Formula, Space group, System, Theory, Remark, Result
V₆CrGa, #139, -, r2SCAN, -, compression modulus 195 GPa
Nb₄O₅ (010), #65, -, r2SCAN, -, surface energy per unit area 0.7 J/m^2
λ-WFe₂ (213̄0), -, -, r2SCAN, -, surface energy per unit area 3.0 J/m^2
Ce₃FeC₃ (010), #63, -, r2SCAN, -, surface energy per unit area 1.0 J/m^2
tricalcium aluminate, #139, -, "r2SCAN+rVV10, averaged at 300 K", -, mean hole effective mass m_h* 1.06 m_0
Pb7ZnGa16Te16Se16, P1, -, HSEsol, -, formation energy from the elements -0.5 eV atom⁻¹
orthorhombic lutetium tungstate, -, -, r2SCAN, -, E_ST (electron) 0.80 eV; depth of the electron polaron state below the conduction band minimum 2.22 eV; E_CBM − E_level for an electron self-trapped on tungsten 2.22 eV
Li₂WF₆, #162, -, r2SCAN+U, -, ρ_calc 5.39 g cm⁻³; energy relative to competing phases -42 meV/atom
YMgAg, #189, -, r2SCAN, -, formation energy from the elements -0.3 eV atom⁻¹
NdMg₅Ni (010), #63, no spin, r2SCAN, -, workfunction 3.2 eV
HfSnO3, R-3, (0001) surface, r2SCAN+rVV10, -, surface energy per unit area 0.1 J/m^2
rock-salt zirconium nitride, -, along: 1 0 0, r2SCAN, -, ideal strength in tension 29.9 GPa; tensile strain at maximum stress 12 %
Rb₂Bi₃, #71, -, r2SCAN, -, compression modulus 23 GPa
La₄Ti₅Si₄O₂₂, #12, -, r2SCAN+U, -, ρ_calc 4.89 g cm⁻³; energy relative to competing phases -17 meV/atom
V3Mo3Ge2, R32, -, r2SCAN, -, compression modulus 229 GPa
TaRu7, P-6m2, dilute Ge solute, r2SCAN, -, enthalpy of dissolution per Ge atom -0.47 eV; heat of solution of germanium at its solubility limit 0.62 eV; lattice volume change per dissolved germanium atom 0.8 Å³
ordered Mg₁.₅Zn₁.₅Ga₄, #71, -, r2SCAN, -, magnetic moment per atom 0.0 Bohr magnetons per atom
ZrTe₄ (211), #88, -, r2SCAN, -, ionization energy 5.2 eV
Hf₃AlN (130), #63, -, RPBE, -, RPBE adsorption energy of CO -2.367 eV
Mg₅CdS₆, #12, -, evGW0, -, calculated energy gap 3.9 eV
Gd₂Tl, #194, -, r2SCAN, -, magnetic moment per atom 0.0 Bohr magnetons per atom
ScAg₂Cd (100), #225, -, r2SCAN, -, surface energy per unit area 1.3 J/m^2
Cd₃TeS₂, #43, -, r2SCAN, no self-trapped carrier was found, E_ST (hole) 0.00 eV
Ba₇MgRu₁₆O₄₈, #157, -, r2SCAN, -, formation energy from the elements -1.6 eV atom⁻¹